First-principles data

1. Ba2HfTiO6 (space group P4mm), Ti vacancy: r²SCAN with HSE06 band edges (remark: further charges may be stable) unpaired electron count at charge +2 0.00, unpaired electron count at charge +1 1, unpaired electron count at charge 0 0.00, unpaired electron count at charge -4 0.00
2. CuIn2PS2 (space group I-4m2, No. 119), S-site vacancy, in the growth environment that most promotes this defect: r²SCAN with HSE06 band edges (remark: further charges may be stable) E_form at the VBM (q = -1) 2.40 eV, E_form at the VBM (q = -2) 3.77 eV